At the r2SCAN level, a (010) slab of Sr$_{2}$Sn(OH)$_{8}$ [P2$_{1}$/c] (terminated by H over O) shows a surface formation energy of 0.4 J m-2.
At the r2SCAN level, the (100) surface of Ir2S3 [Pbcn] (ending in S over Ir) shows a surface formation energy of 1.1 J m-2.
According to r2SCAN, the (010) surface of MnCoAl12 [Amm2] (ending in 4 Al over MnCoAl4) has a surface formation energy of 1.2 J m-2.
At the r2SCAN level, a (101) slab of anti-Ruddlesden-Popper Ca$_{4}$P$_{2}$O (terminated by a half-occupied layer of CaO over Ca) shows a surface formation energy of 0.8 J m-2.
At the r2SCAN level, a (110) slab of wurtzite-stannite Cu$_{2}$CdGeS$_{4}$ [Pmn2$_{1}$] (terminated by CdS over CuS) shows a surface formation energy of 0.3 J m-2.
At the r²SCAN+rVV10 level, a (100) slab of Tl$_{2}$Au$_{2}$P$_{2}$Se$_{6}$ [C2/m] (terminated by Se over Tl) shows a surface formation energy of 0.3 J m-2.
At the r²SCAN+rVV10 level, a (001) slab of Ba$_{3}$Mg$_{2}$Sb$_{4}$ [C2/m] (terminated by Ba over Sb) shows a surface formation energy of 0.7 J m-2.
According to r2SCAN, a (01$\bar{1}$2) slab of CoNi$_{4}$ [R$\bar{3}$m] (terminated by Ni over Ni and Co) has a surface formation energy of 2.4 J m-2.
At the r2SCAN level, a (010) slab of triclinic Mn$_{4}$Al$_{11}$ (terminated by a half-occupied layer of Al over Al and Mn) shows a surface formation energy of 1.6 J m-2.
At the r2SCAN level, a (100) slab of ordered TiGe$_{0.75}$Si$_{0.25}$ [P2$_{1}$/m] (terminated by Ti$_{2}$GeSi over 2 Ge) shows a surface formation energy of 1.5 J m-2.
At the r2SCAN level, a (112) slab of Rb$_{2}$Co$_{3}$S$_{4}$ [Ibam] (terminated by S over Rb) shows a surface formation energy of 0.5 J m-2.
At the r2SCAN level, a (011) slab of Y$_{2}$Cu(SO$_{4}$)$_{2}$(TeO$_{3}$)$_{2}$ [P$\bar{1}$] (terminated by a half-occupied layer of O over a half-occupied layer of S$_{2}$O$_{2}$, O, a half-occupied layer of O and Y) shows a surface formation energy of 0.5 J m-2.
According to r2SCAN, a (10$\bar{1}$0) slab of Ca$_{2}$LaCu$_{6}$ [P6/mmm] (terminated by CaCu$_{2}$ over LaCu$_{2}$) has a surface formation energy of 1.0 J m-2.
At the r2SCAN level, a (010) slab of Cu$_{2}$SiSe$_{3}$ [Cmc2$_{1}$] (terminated by Cu$_{2}$SiSe$_{3}$ over Cu$_{2}$SiSe$_{3}$) shows a surface formation energy of 0.3 J m-2.
According to r2SCAN, the (001) surface of CeCoAl [C2/m] (ending in Ce over CoAl) has a surface formation energy of 1.3 J m-2.
According to r²SCAN+rVV10, the (10-14) surface of CsYbS2 [R-3m] (ending in S over CsYb) has a surface formation energy of 0.5 J m-2.
At the r2SCAN level, a (011) slab of Eu$_{2}$Cu(SO$_{4}$)$_{2}$(TeO$_{3}$)$_{2}$ [P$\bar{1}$] (terminated by a half-occupied layer of O over O, a half-occupied layer of S, O, a half-occupied layer of O and Eu) shows a surface formation energy of 0.5 J m-2.
According to r2SCAN, the (10-10) surface of Ba3In2Al3 [P63/mmc] (ending in half a plane of Ba over 2 Al) has a surface formation energy of 0.7 J m-2.
According to r²SCAN+rVV10, a (110) slab of YZrSb [I4/mmm] (terminated by a half-occupied layer of Zr over YSb) has a surface formation energy of 1.4 J m-2.
According to r²SCAN+rVV10, a (10$\bar{3}$) slab of C$_{9}$H$_{4}$FeN$_{2}$O$_{4}$ [P2$_{1}$/c] (terminated by O (out of ON) over H, C (out of FeC$_{2}$ON), a half-occupied layer of C$_{4}$O$_{2}$H$_{2}$, FeCON (out of FeC$_{2}$ON), C$_{2}$OH, ON, C$_{6}$H$_{2}$, N (out of ON) and C$_{2}$OH) has a surface formation energy of 0.3 J m-2.
At the r2SCAN level, a (001) slab of NbPtGe [Pnma] (terminated by Nb over Ge) shows a surface formation energy of 1.9 J m-2.
According to r2SCAN, a (021) slab of Pt$_{3}$Cd [Cmmm] (terminated by Pt$_{3}$Cd over Pt$_{3}$Cd) has a surface formation energy of 1.4 J m-2.
According to r2SCAN, a (010) slab of Ca$_{3}$CuIrO$_{6}$ [C2/c] (terminated by Ca$_{2}$O$_{2}$ over Ca) has a surface formation energy of 1.1 J m-2.
At the r2SCAN level, the (110) surface of PtCu3 [Pm-3m] (ending in half a plane of PtCu over 2 Cu) shows a surface formation energy of 1.9 J m-2.